DFT results

We ran HISS on P on C's site with added H near the interface of SiO2 on 4H-SiC(11-20) (2.1 Å into the 4H-SiC from interface 1) (remark: one site in one model; its depth differs with its charge; not checked against measurements) and found that its E_bind of H (isolated-atom reference, positive = stable against loss of the atom), same charge +1 with and without the atom is 2.11 eV.
We ran r²SCAN on Si-site In complexed with H in the vicinity of the Si(001)–Si3N4 interface (3.9 Å on the silicon side of interface no. 1) (remark: one site in one model; not checked against measurements) and found that its E_bind of H (isolated-atom reference, positive = stable against loss of the atom), same charge 0 with and without the atom is 3.04 eV, its hydrogen binding energy referenced to the free atom for a Fermi level at the silicon valence band edge (positive when bound) is 3.04 eV, its binding energy referenced to a single H atom in vacuum (Fermi level midway between the Si VBM and CBM, positive for exothermic binding) is 2.75 eV and its H binding energy with respect to the isolated atom, Fermi energy at the conduction-band edge of Si (positive if binding is favourable) is 2.37 eV.
When an N dangling bond (two Si back-bonds) carrying added H in the interface region of Si3N4 on polar GaN (2.5 Å from the N-face GaN (000-1) interface (interface 2) into the amorphous Si3N4) is calculated with HSE (remark: one site in one model; a lower structure may be missing; a form with H as a separate proton is probably lower; not checked against measurements), the E_bind of H (isolated-atom reference, positive = stable against loss of the atom), same charge 0 with and without the atom is 4.20 eV and the binding energy relative to an isolated H atom (positive if bound) with the Fermi level at the valence band maximum of GaN is 2.28 eV.